Formula	System	Method	Remark	Result
HfO2 with the antipolar Pbca structure	εxx = εyy = +3% referred to the polar phase's (001) plane, this phase's own lowest-energy orientation	r2SCAN+rVV10	-	volume per cation site 33.94 Å3; mean in-plane stress (tensile positive) 12.0 GPa
gas-phase dissociation Ti(C5Me5)(OMe)3 → Ti(OMe)3 + C5Me5	-	ωB97M-V//ωB97X-D3(BJ)	not checked against measurements	bond dissociation energy at 0 K 2.85 eV
Si(OH)3–OSi(OH)3 + H3O⁺(aq) (Si–O acid hydrolysis, SiO2 cluster model)	3 additional explicit H₂O, etchant at 1 mol L⁻¹, alternative pathway (associative) rather than the lowest found	DLPNO-CCSD(T)/CBS//B3LYP-D4 plus ωB97M-V/SMD solvation	this method missed its lab check; probably too high, as the hydronium must stay beside the bond	ΔG‡(25 °C, largest rise from reactants or any earlier minimum) 97.5 kJ mol⁻¹
indium gallium oxide (amorphous, 3 In per 1 Ga)	In atom (neighbours O at 2.12, 2.15, 2.15, 2.27 and 2.38 Å; H at 1.80 Å; nearest metal In at 3.30 Å; 1.8 Å from the defect) at interstitial H (charge -1; as H on metal; nearest metals In at 1.8 Å, In at 1.9 Å, Ga at 2.8 Å, Ga at 3.2 Å and In at 3.5 Å)	r²SCAN	not checked against measurements; a learned potential made the glass; usually not the lowest form at this charge; without the cell's charged background, about 0.2 eV higher per unit of positive charge; with the core hole its sign may differ	In 1s XPS binding energy shift (initial-state approximation) referenced to the mean of all In sites in the defect-free film -0.06 eV; defect-induced initial-state shift in the In 1s binding energy of the same atom -0.31 eV
4H-SiC(0001) with bilayer-height steps and H termination away from the reaction site	reaction SiH2Cl2(g) → SiHCl2* + H* (dissociative adsorption; SiHCl2 goes to the C atom and H to the Si atom) at an atom of a step's edge and a top atom bonded to it (bare C and bare Si), periodic surface cell, 2.62 nm²	RPBE//r2SCAN+rVV10	r2SCAN+rVV10 missed its lab check on barriers	forward reaction barrier from the adsorbed state 0.24 eV; ΔE‡ measured from the infinitely separated reactants 0.37 eV; reverse reaction barrier 1.84 eV; energetic span of the reaction path (largest rise from any state to a later one) 0.37 eV
dangling bond on an As atom back-bonded to one As, one Ga and one In, near the interface between Al2O3 and In0.5Ga0.5As(001) terminated by As	1.4 Å into the In0.5Ga0.5As from interface 2, the lower As-terminated (001) face of In0.5Ga0.5As against Al2O3, total charge 0, reaction: As• + NH3 → As-NH2 + H	r²SCAN	one path at one site in one model; the bonds that change differ from those named; the released atom ends up bonded, not free; not checked against measurements	energy of the initial state with respect to the neutral dangling bond plus free NH3 -0.96 eV; ETS − E(DB⁰) − E(NH3, gas) -0.05 eV
gaseous MoOBr2	name: dibromooxomolybdenum	ωB97M-V without VV10//ωB97X-D3(BJ)	-	permanent dipole moment (PDM) 0.13 D
gas-phase dissociation ZnMe(NSi2H6) → ZnMe + NSi2H6	-	CCSD(T)//ωB97X-D3(BJ)	not checked against measurements	bond dissociation energy at 0 K 4.33 eV
glassy Ga2O3	Ga atom (bonded to 5 O at 1.86 to 1.99 Å), melt-quench model no. 3, without defects	r2SCAN with semicore states	such values missed their lab check; a learned potential made the glass; the sign means little, as η is near 1	⁷¹Ga QCC (C_Q) 11.4 MHz
F at the coincidence interface of Rh(111) with O-terminated α-quartz SiO2(0001)	substituting on the most open Rh site, one solute atom per 0.81 nm², matched at 13:4 surface cells, rotated by 13.9°, SiO2 strained by -1.5% and -1.5%	r²SCAN	not checked against measurements; an idealized interface, with no sites tried inside the SiO2; a lower, rearranged form isn't counted; the solute relaxes over 1 Å off that site	E_seg vs. substitutional solute in bulk Rh (E_seg < 0: segregation favored) -2.71 eV
Cl/Cu(110) with 11.2 Cl atoms nm⁻² adsorbed on the originally clean surface	removal of one surface atom as CuCl(g), 0.72 nm^2 surface supercell	rev-vdW-DF2//r2SCAN+rVV10	not checked against measurements; a rebuilt layer, which a real surface needn't reach; an upper bound	E_rem, lowest value among the sites found, any ligands sourced from the surface 2.48 eV
MgO (magnesia)	lithium replacing magnesium, -1 charge state, 1 × 10²⁰ defects per cm³, excluding phonon scattering by free carriers	PBEsol (partly with r2SCAN force constants) + T-matrix and Boltzmann transport	the same calculation in r2SCAN missed its lab check on dopants that give free carriers; the defect's scattering is probably a little low	phonon thermal conductivity at 200 K 77.2 W/(m K); phonon thermal conductivity at 400 K 36.0 W/(m K); phonon thermal conductivity at 600 K 22.8 W/(m K)
cubic diamond (carbon)	fluorine interstitial	HSE	a lower state may be missing; not converged with the cell's size; this method missed its lab check on levels	spectral width of the emission at T = 300 K (h⁺ capture, initial q = -1) 0.45 eV
polar orthorhombic ZrO2 (space group Pca2_1) with 6.25% of the cations replaced by Y and 3.12% of the anions replaced by F	zero stress, single Zr30Y2O62F2 SQS, single domain, axis 1 ∥ long axis, axis 3 ∥ P (fluorite reference)	r2SCAN+rVV10	not checked against measurements	piezoelectric strain constant d33 -2.6 pm/V; piezoelectric strain constant d31 -2.3 pm/V; piezoelectric strain constant d32 -3.0 pm/V; piezoelectric strain constant d15 -2.9 pm/V; piezoelectric strain constant d24 8.3 pm/V; d33,f (clamped film, along c) -4.28 pm/V
HCl adsorbate on a clean amorphous InGaZnO4 substrate	molecularly adsorbed at 0.86 per nm²	r2SCAN+rVV10	one small patch, and a learned potential made the glass; at best metastable, as a reacted form is lower in r2SCAN+rVV10	surface deformation energy 0.10 eV; deformation energy of the adsorbate 0.16 eV; ΔE_int of the deformed adsorbate and slab -0.79 eV; change in nonlocal dispersion energy on adsorption -0.11 eV; change in zero-point energy upon adsorption 0.03 eV; highest-frequency harmonic mode of the adsorbate 1584 cm⁻¹
the transition state of the gas-phase addition MoOF4 + HI → Mo(OH)F4I	singlet path	ωB97X-D3(BJ)	-	r_H–I (breaking bond) 1.84 angstrom; Mayer bond index of the breaking H···I bond 0.57; length of the developing molybdenum–iodine bond 2.92 angstrom; Mayer bond index for the forming Mo-I bond 0.76; length of the developing hydrogen–oxygen bond 1.28 angstrom; Mayer bond index for the forming H-O bond 0.34
ZrCp(NMe2)3 adsorbed on bare Pt(111)	molecularly adsorbed at 0.94 per nm²	r2SCAN+rVV10	this method missed its lab check	adsorbate binding energy Eb (more negative = stronger binding) -3.63 eV
non-crystalline In–Ga–Zn oxide with [In]:[Ga]:[Zn] = 2:1:3	O atom (bonded to 2 In, 1 Ga and 1 Zn; to 1 In, 1 Ga and 2 Zn without the defect; 3.37 Å from the defect) at an O vacancy (charge +2; the missing O was bonded to 1 In, 1 Ga and 2 Zn; nearest metals Zn at 1.8 Å, In at 2.1 Å, Zn at 2.5 Å, Ga at 2.7 Å and Zn at 3.1 Å)	LAK on r2SCAN geometries	such values missed their lab check; a learned potential made the glass; includes a lasting rearrangement of the glass	¹⁷O NMR quadrupolar coupling parameter C_Q -3.36 MHz
scission of surface-bound Co(CH3)Cl into surface-bound CoCl and CH3 on the Al/Co termination of CoAl(110)	-	RPBE//rev-vdW-DF2	this method puts whole depositions too far uphill; the program warned about an electronic state	reaction energy for separately adsorbed reactants and products -0.79 eV
β-Si3N4(0001) with a mixed termination of 6.0 OH nm⁻² and 6.0 NH nm⁻²	etch step (*N)2(*NH)Si(OH) + H2O(g) → (*N)2Si(OH)2···*NH2 (H2O adding across the Si-N back bond (to *NH), with a neighbouring group of the surface as the proton's relay), supercell cross-section 1.50 nm²	transition-state theory on r2SCAN+rVV10	this method missed its lab check on barriers; the surface is metastable, as it has a lower form	log10 of the reaction rate per free site in s⁻¹ from the gas phase at 1 Torr and 25 °C -18.6; log10 of the reaction rate per free site in s⁻¹ from the gas phase at 1 Torr and 250 °C -10.2; log10 of the reaction rate per free site in s⁻¹ from the gas phase at 1 Torr and 600 °C -5.7; log base 10 of the per-second reaction rate constant of the adsorbed species at 25 °C -17.8; log base 10 of the per-second reaction rate constant of the adsorbed species at 250 °C -5.3; log base 10 of the per-second reaction rate constant of the adsorbed species at 600 °C 1.2
the reaction SiI2OH* → SiI2* + OH* on CsCl-type RuSi(110)	-	non-spin-polarized r2SCAN+rVV10//rev-vdW-DF2	the same calculation in rev-vdW-DF2 missed its lab check; these minima needn't be the lowest	forward activation energy from the local minimum immediately preceding the transition state 1.203 eV; barrier of the reverse reaction from the nearest minimum on the product side of the transition state 0.145 eV
the transition state of the gas-phase reaction WF6 + Si(OSiH3)3 → WF5 + SiF(OSiH3)3	doublet path; second reactant: a molecular model of an E′ centre, which is a threefold Si with an unpaired electron; surface modeled: silica	ωB97X-D3(BJ)	-	imaginary frequency ν‡ (absolute value) 570 cm⁻¹; W–Si bond length (additional bond between the reactants) 3.91 angstrom; Mayer bond order of the additional W–Si bond between the two reactants 0.21; sum of Hirshfeld charges on the atoms of the first reactant -0.09 e; net spin population (α − β) on the first reactant moiety 0.29
vacancy of Te beside a vacancy of Te across the layer in free-standing monolayer 2H-WTe2	-	HSE	-	lowest-energy charge state for a mid-gap Fermi level 0.00 e; upper end of the range of stable charges 0.00 e; lowest stable charge state -1 e
the aqueous cleavage of the Si-N bond of Si(NH2)3-NHSi(CH3)3 (a cluster model of SiCN) by H3PO4	3 further explicit waters, etchant at 1 mol/L, associative path	ωB97M-V/SMD//B3LYP-D4	this method missed its lab check	electronic energy of the sixth intermediate relative to the separated reactants (adduct) -186.7 kJ/mol; electronic energy of the seventh transition state relative to the separated reactants (H transfer) -149.6 kJ/mol; electronic energy of the seventh intermediate relative to the separated reactants (adduct) -212.2 kJ/mol; electronic energy of the eighth transition state relative to the separated reactants (H transfer) -167.5 kJ/mol; electronic energy of the eighth intermediate relative to the separated reactants (adduct) -177.4 kJ/mol; electronic energy of the ninth transition state relative to the separated reactants (Si-N breaks) -143.6 kJ/mol
Ti substituting for Si at the coincidence interface of C54 TiSi2(001) with Ti-terminated TiN(111)	most stable site, one antisite atom per 1.38 nm², matched at 7:19 surface cells, rotated by 4.2°, TiN strained by -3.1% and -3.6%, with a the shortest axis and c the longest	r²SCAN	an idealized interface, with no sites tried inside the TiN; a lower, rearranged form isn't counted; may not be fully relaxed; the host has moments that may be an artifact; the interface was relaxed in a higher electronic state	minimum Ti-Si distance from the antisite atom 2.57 angstrom; d_min(Ti-Ti) from the antisite atom 2.69 angstrom; Ti antisite Bader charge 0.89 e; Ti antisite Hirshfeld magnetic moment 0.00 μ_B; Voronoi-partitioned volume per atom for the Ti antisite atom 15.1 Å3
reaction [MoO2(OH)2(H2O)] + C7H6O3 ⇌ [MoO2(C7H5O3)(OH)(H2O)] + H2O in aqueous solution	ligand, in any protonation state: salicylate	DLPNO-CCSD(T)/CBS//B3LYP-D4 plus ωB97M-V/SMD solvation with no outer waters	not checked against measurements, and ωB97M-V/SMD's mean absolute error on binding constants is 8.1 log units	logarithmic equilibrium constant log K at 25 °C 2.0
amorphous HfO2 on amorphous InGa3Zn2O8	O atom (bonded to 3 Ga at 1.89 to 2.21 Å and 1 In at 2.19 Å; 6.1 Å into the amorphous InGa3Zn2O8 from the interface) in a stack	HSE	one small model of the interface	O IAO charge (ground state) -0.78 e
ZnSe (zinc(II) selenide)	silicon interstitial	DD-RSH-CAM	a lower state may be missing; a charge may not be stable; this method missed its lab check on levels	no-phonon line energy for hole trapping by the defect in charge state +1 1.92 eV; Franck–Condon shift for hole capture at charge +1 0.90 eV; average phonon energy for hole capture in charge state +1 20 meV; lower-bound Huang-Rhys factor for capture of a hole by the defect with charge +1 46.1; classical activation barrier to radiationless hole capture at a centre of charge +1 0.29 eV; Eem (radiative h⁺ capture, initial charge +1) 1.02 eV
gaseous Ta(NMe2)5	name: pentakis(dimethylamido)tantalum (PDMAT)	B2GP-PLYP-D3(BJ)//ωB97X-D3(BJ)	not checked against measurements; the ion is at best metastable	AEA -0.37 eV; vertical detachment energy (VDE) of the anion 0.13 eV
the reaction CH2C* + O* → CHC* + OH* on Mo(321)	-	r2SCAN+rVV10//rev-vdW-DF2	not checked against measurements	reaction energy for separately adsorbed reactants and products 0.05 eV
pyridine adsorbed on bare NiSi(010), in the setting Pnma, whose b is the shortest axis	molecularly adsorbed at 0.89 per nm²	r2SCAN+rVV10	the thin slab distorts; the surface is metastable, as it has a lower form	shortest adsorbate–surface C–Ni distance 2.10 angstrom; shortest adsorbate–surface C–Si distance 2.04 angstrom; shortest adsorbate–surface N–Si distance 1.83 angstrom; largest Δr(C–N) upon adsorption 0.156 angstrom; largest Δd(C-C) on adsorption 0.108 angstrom; largest Δr(C–H) upon adsorption 0.013 angstrom
amorphous In-Ga-Zn oxide (In:Ga:Zn = 3:2:1)	O atom (bonded to 1 In, 2 Ga and 1 Zn; 3.13 Å from the defect) at an O vacancy (charge +2; the missing O was bonded to 2 In and 2 Ga; nearest metals In at 2.2 Å, Ga at 2.2 Å, Ga at 2.3 Å, In at 2.4 Å and In at 3.0 Å)	r²SCAN	such values missed their lab check; a learned potential made the glass; includes a lasting rearrangement of the glass	¹⁷O NMR quadrupolar coupling parameter C_Q 3.15 MHz; ηQ 0.34